First-principles data

| compound | system | theory | P_min (q = +2, EF at VBM), lowest principal value of the elastic dipole tensor Pij (P > 0 for expansion) [eV] | elastic dipole P_mid (intermediate eigenvalue, positive for outward expansion of the crystal), charge +2, EF = VBM [eV] | largest principal value of the elastic dipole tensor in charge state +2 with the Fermi level at the VBM (positive for lattice expansion) [eV] |
|---|---|---|---|---|---|
| ZB gallium arsenide | O–Si complex (O_As–Si_Ga), in its lowest form at each charge | DD-r²SCAN | -7.9 | 2.2 | 3.0 |